phosphorus tribromide [No. 148]
functional: r2SCAN+D4
energy above competing phases: 13 meV/atom

Ba2Cd3P [No. 164]
functional: r2SCAN
energy above competing phases: 49 meV/atom
states at Fermi level: 0.30 per eV per atom

CsLiHfSe3 [No. 63]
functional: r2SCAN+rVV10
energy above competing phases: -1 meV/atom

tantalum oxyphosphate [No. 76]
functional: r2SCAN
energy above competing phases: 45 meV/atom

ZnIn2SnN4 [No. 121]
functional: r2SCAN
energy above competing phases: 20 meV/atom

BeHfF6 [P1]
functional: rev-vdW-DF2
energy above competing phases: 56 meV/atom

lithium bifluoride [No. 31]
functional: HSE06
energy above competing phases: 40 meV/atom

tantalum monohydride [No. 119]
functional: r2SCAN
energy above competing phases: 12 meV/atom
states at Fermi level: 0.20 per eV per atom